Crystal	Symmetry	System	Method	Remark	Result	measured
MgPb5Se2Te4	P3m1	-	GAM	-	lowest q = 0 optical phonon frequency ν_opt (minus sign if imaginary) 10.97 cm⁻¹	-
C₈H₆Cl₄	P1̄, No. 2	at the lattice parameters of C₈H₆Br₄	EV93	doubtful	orientationally averaged effective hole mass (harmonic average) 4.917 m_0	-
Fe3Si2	R-3m	-0.75% biaxial strain in the (0001) plane	r2SCAN meta-GGA	doubtful	volume 12.7 Å³/atom	-
CO₂	Pnma, No. 62	P = 2 GPa	HSE06+D3	-	b-axis length 4.986 angstrom; c lattice constant 3.570 angstrom; volumetric mass density 1.882 g/cm^3; mean nearest-neighbour (NN) spacing 1.161 angstrom; distance from oxygen to the closest atom in its first coordination shell 1.161 angstrom; distance from O to its farthest first-shell neighbor 1.161 angstrom	CO2 (solid, Pa-3) at ambient pressure: density = 1.54 g/cm³ (194.7 K, initial density of shock-experiment sample)
La2SiO5	C2/c	-1.5% biaxial strain in the (001) plane	r2SCAN meta-GGA	-	orientationally averaged effective hole mass (harmonic average) 2.367 m_0; E_strained − E_unstrained 2.768 meV per atom; mean biaxial stress (tension positive) -1.813 GPa	-
Ag₃FrS₂	P3̄m1, No. 164	-	r2SCAN meta-GGA	-	orientationally averaged effective hole mass (harmonic average) 0.636 m_0; VRH shear modulus G 7.10 GPa; isotropic Young's modulus in the Voigt–Reuss–Hill (VRH) scheme 17.94 GPa; stiffness matrix element C11 31.85 GPa; stiffness matrix element C12 12.01 GPa	-
C₇H₆N₄Te	P1̄, No. 2	-	DFT-LDA	-	calculated smallest direct gap 1.505 eV	-
Co₃Ta	R3̄m, No. 166	-	BEEF-vdW	-	D(E) averaged from about 0.4 eV below to about 0.4 eV above EF 1.157 states/eV per atom	-
Al₅Ir₆Si	Cmmm, No. 65	-	DFT (PBEsol)	without LO-TO splitting	ω_max(Γ) 397 cm⁻¹	-
Cr₂VHf₂N₅	R3m, No. 160	-	DFT (PBEsol)	doubtful	volumetric mass density 10.03 g/cm^3; mean nearest-neighbour (NN) spacing 2.103 angstrom; a 3.102 angstrom; c lattice constant 34.69 angstrom; mean bond length between the Hf site and its 6 nearest neighbours 2.184 angstrom	-
C12H12N2O2	P-1	at 3 GPa	HSE06+D3	-	volumetric mass density 1.613 g/cm^3; mean nearest-neighbour (NN) spacing 1.145 angstrom; average distance from the O site to the atoms in its nearest-neighbour shell 1.250 angstrom	-
Cr3Pd	Pm-3n	on the lattice of V3Pd	SCAN+rVV10	-	magnetic moment per atom 0.97 Bohr magnetons per atom	-
NiPd₂Fe₃	C2/m, No. 12	P = 9 GPa	AM05	-	D(E) averaged from about 0.2 eV below to about 0.2 eV above EF 0.697 states/eV per atom; spin polarization near the Fermi level -60.11 %; maximum atom-resolved spin moment 2.728 Bohr magnetons	-
CsCl-type YCu	-	-	DFT (PBEsol)	-	D(E) averaged from about 0.2 eV below to about 0.2 eV above EF 0.583 states/eV per atom; average Fermi velocity 5.839 10⁵ m/s	-
Al₂Cd₂SiGeO₈F₂	C2, No. 5	-2.4% axial strain along [010] at fixed cross-section	r2SCAN meta-GGA	-	calculated electronic band gap 3.58 eV	-
Al₃Hg₂IrHf₃	P6̄2m, No. 189	P = 12 GPa	SCAN+rVV10	-	D(E) averaged from about 0.2 eV below to about 0.2 eV above EF 0.305 states/eV per atom	-
Ag₃PSe₄	P4̄3m, No. 215	-	HSE06 hybrid DFT	doubtful: it includes the strain energy of another functional's geometry	formation enthalpy -0.15 eV atom⁻¹	-
1T-PdSe2	P-3m1	started as C2/m	HSE06+D3(BJ)	-	D(E) averaged from about 0.2 eV below to about 0.2 eV above EF 0.289 states/eV per atom; average Fermi velocity 6.302 10⁵ m/s; relative energy vs. the Pnnm polymorph -54.43 meV per atom	-
SnV₂S₄Se₂	P3m1, No. 156	-	PBEsol+DMFT	-	max. long-lived d moment (PM state) 0.518 Bohr magnetons; instantaneous d-shell moment (maximum over sites) 1.822 Bohr magnetons; QP mass enhancement 1.383	-
GaAl₃Cd₂Te₈	C2, No. 5	-	HSE06 hybrid DFT	-	a 8.818 angstrom; b-axis length 11.86 angstrom; c lattice constant 8.817 angstrom; volumetric mass density 5.027 g/cm^3; mean nearest-neighbour (NN) spacing 2.662 angstrom; β (conventional cell) 90.00 °	-
Pd₄TiHf₂P₄	Pm, No. 6	-	PET-OMAD-S (machine-learned potential)	-	formation enthalpy -0.98 eV atom⁻¹	-
NiAs-type ScTe	P63/mmc	-1.5% biaxial strain in the (10-10) plane	DFT (PBEsol)	doubtful	average Fermi velocity 3.131 10⁵ m/s	-
TaMn4Mo5	P4/mmm	-	r2SCAN meta-GGA	doubtful	magnetic moment per atom 0.56 Bohr magnetons per atom	-
Mg₂LaSi₂	P3̄m1, No. 164	-	DFT (PBEsol)	-	bulk modulus B 59 GPa	-
InRhNbLi	F4̄3m, No. 216	-	HSE06 hybrid DFT	-	formation enthalpy -0.52 eV atom⁻¹	-
YAgAl	C2/m	-	PET-OMat-S (machine-learned potential)	-	formation enthalpy -0.43 eV atom⁻¹	-
IrCoTa	P6₃/mmc, No. 194	-	MACE-MPA-0 (machine-learned potential)	-	lowest q = 0 optical phonon frequency ν_opt (minus sign if imaginary) 100.3 cm⁻¹	-
CuAu₃Sc₄	P4/mmm, No. 123	-0.75% equibiaxial strain in (001)	r2SCAN meta-GGA	-	calculated electronic band gap 0.00 eV	-
Pb₂Au₅Ca	Immm, No. 71	-	r2SCAN meta-GGA	-	volumetric mass density 12.79 g/cm^3; mean nearest-neighbour (NN) spacing 2.888 angstrom; a 4.002 angstrom; b-axis length 6.762 angstrom; c lattice constant 13.81 angstrom; mean bond length between the Pb site and its 7 nearest neighbours 3.078 angstrom	-
PdCs₂Se₂	Immm, No. 71	-	LAK	-	effective mass of electrons 1.07 m_0	-
HgAl4Sb4Te	R3m	-	PET-OMAD-S (machine-learned potential)	without LO-TO splitting	ω_max(Γ) 326 cm⁻¹	-
Ga₆NP₄As	P3m1, No. 156	-	DFT (PBEsol)	without LO-TO splitting	ω_max(Γ) 563 cm⁻¹	-